Simulation summary

r2SCAN meta-GGA gives Mn at the Co position (Mn_{Co}) (site 1 of 3) in B₄Co₃Fe (Pm, #6) (substitution level 1/12) a density of states within about 0.4 eV of the Fermi level of 0.425 states/eV per atom, a spin polarisation near the Fermi level of -31.34 %, a net spin moment of the cell of 7.093 μB and a largest spin moment on one atom of 2.167 μB.
GGA-PBEsol predicts that Sb at the Ge position (Sb_{Ge}) (6-fold site) in CoEuGe₃ (I4mm, #107) (substitution level 1/15) has a density of states within about 0.4 eV of the Fermi level of 1.378 states/eV per atom, a spin polarisation near the Fermi level of 73.72 %, a net spin moment of the cell of 33.47 μB and a largest spin moment on one atom of 6.673 μB.
r²SCAN+SOC predicts that Sb at the Si position (Sb_{Si}) in IrSiTa (Pnma, #62) (substitution level 1/8) has a density of states within about 0.4 eV of the Fermi level of 0.330 states/eV per atom.
r2SCAN meta-GGA predicts that Sn at the Ge position (Sn_{Ge}) in GeIn₄S₃ (Pmmn, #59) (substitution level 1/4) has a density of states within about 0.4 eV of the Fermi level of 0.224 states/eV per atom.
GGA-PBEsol predicts that Si at the C position (Si_{C}) (next to 3 Nb and 3 V) in C₃Nb₄TaV (P3m1, #156) (substitution level 1/12) has a density of states within about 0.4 eV of the Fermi level of 0.564 states/eV per atom.
AM05 gives a neutral P interstitial in BaPt2P2 (I4/mmm) (25-atom cell) a density of states within about 0.4 eV of the Fermi level of 0.394 states/eV per atom.
GAM predicts that W substituting for Zr in HfZrCGe (P-6m2) (1 in 8) has a density of states within about 0.4 eV of the Fermi level of 0.326 states/eV per atom.
rMS-RPBEl gives Sn substituting for Ga in Ca5GaGe2 (I4/mcm) (1 in 4) (remark: doubtful: the average over energy may be far from the value at the Fermi level itself, and can even change the other way) a density of states within about 0.4 eV of the Fermi level of 0.542 states/eV per atom.
DFT-LDA gives Bi at the Ge position (Bi_{Ge}) in Cu2Sb-type AlGeMn (P4/nmm, #129) (substitution level 1/8) a density of states within about 0.4 eV of the Fermi level of 0.489 states/eV per atom, a spin polarisation near the Fermi level of 5.59 %, a net spin moment of the cell of 19.02 μB and a largest spin moment on one atom of 2.747 μB.
HSE06 hybrid DFT gives neutral Cu on the Pt site (Cu_{Pt}) (4-fold site) in Ba₂CuGe₄Pt₃ (P-4m2, #115) (30-atom host supercell) a density of states within about 0.4 eV of the Fermi level of 0.403 states/eV per atom.
optB88-vdW predicts that Pt5SSe5Te4 (P3m1) has a density of states within about 0.4 eV of the Fermi level of 0.323 states/eV per atom.
r2SCAN meta-GGA gives a neutral W vacancy (site 1 of 2) in hP16-WB3 (P63/mmc) (48-atom cell) a density of states within about 0.4 eV of the Fermi level of 0.249 states/eV per atom.